First-principles data

According to LAK on r2SCAN geometries, an In atom (neighbours O at 2.05, 2.16, 2.18, 2.29 and 2.38 Å; nearest metal Zn at 3.13 Å; 2.13 Å from the defect) at an O vacancy (charge +1; the missing O was bonded to 4 In; nearest metals In at 1.9 Å, In at 2.1 Å, In at 2.1 Å, In at 2.5 Å and Zn at 3.2 Å) in In-Ga-Zn oxide (amorphous, 5:1:3 metal atomic ratio) (remark: not checked against measurements; a learned potential made the glass; the structure isn't a minimum in HSE06; it may ionize in a larger cell; the isotropic part lacks core polarization; this form is never the stable one in HSE06) has an isotropic hyperfine interaction with the indium-115 nucleus of 881 MHz, a ¹¹⁵In hyperfine coupling tensor principal component (smallest in magnitude) of 851 MHz, a middle eigenvalue of the In-115 hyperfine matrix (ordered by magnitude) of 854 MHz and a principal value of A(¹¹⁵In) with the largest magnitude of 939 MHz.

According to harmonic transition-state theory on optB88-vdW//rev-vdW-DF2, the dissociation of adsorbed CHOH into adsorbed HCO and H on Co(0001) (remark: the same calculation in rev-vdW-DF2 missed its lab check on barriers) has a base-10 logarithm of the forward reaction rate constant in s⁻¹ at 200 °C of 7.0, a base-10 logarithm of the forward reaction rate constant in s⁻¹ at 300 °C of 8.1, a base-10 logarithm of the forward reaction rate constant in s⁻¹ at 400 °C of 8.9 and a log10 of the backward rate constant in site⁻¹ s⁻¹ at 300 °C and unit coverages of 3.1.

According to scalar-relativistic ωB97M-V, the C–Re pair (neutral atoms, isolated) (lowest unrestricted SCF solution located) (remark: unlike r2SCAN's) has a net number of unpaired electrons at 0.8 Å of 1.

At the r2SCAN on r2SCAN+rVV10 geometries level, the reaction Si-CH3 + H2O → Si-OH + CH4 of one molecule with one Si-CH3 bond in a-SiC:H with 42 at.% H (modeled as Si<sub>40</sub>C<sub>44</sub>H<sub>60</sub>) (attack at Si in 4-fold C coordination, breaking a typical 1.88 Å bond to C, which has 3 H and 1 Si nearest neighbors and bond angles of 106°, 108° and 120° with that bond) (remark: not checked against measurements; the glass is a bond-switching model) shows a ΔE(free molecule + empty glass → pre-reaction complex) of -0.07 eV.

At the r2SCAN+rVV10 on rescaled rev-vdW-DF2 geometries level, a δ-Ni<sub>2</sub>Si(100) slab with one atom of its terminating Ni plane replaced by Ag (lattice parameters b < a < c) (remark: the same calculation in rev-vdW-DF2 missed its lab check on pure metals) shows an energy of segregation from the corresponding site 4.4 Å deep to this site (negative if favorable) of -1.48 eV.

According to PBEsol (partly with r2SCAN force constants) + T-matrix and Boltzmann transport, W<sub>In</sub> in cubic indium oxide (In site with C2 symmetry, charge state +3, free-carrier scattering neglected, defect concentration 1 × 10²⁰ cm⁻³) (remark: the same calculation in r2SCAN missed its lab check on dopants that give free carriers) has a lattice thermal conductivity at 300 K with defect scattering from the mass difference only of 12.2 W/m-K.

According to ωB97M-V/SMD//B3LYP-D4 with no outer waters, C<sub>2</sub>H<sub>9</sub>N<sub>2</sub>⁺ in water (singlet, protonated at amine N; ligand, in any protonation state: ethylenediamine) has an IAO charge on the most negative donor atom of -0.72 e and an IAO charge on the most positive H of 0.390 e.

At the r2SCAN+rVV10//rev-vdW-DF2 level, the reaction Rh(CH3CH(CH2)CH3)Cl2* → RhCl2* + CH3CH(CH2)CH3* on Al/Rh-terminated RhAl(110) (remark: the same calculation in rev-vdW-DF2 missed its lab check) shows an activation energy from the adsorbed reactant of 0.81 eV.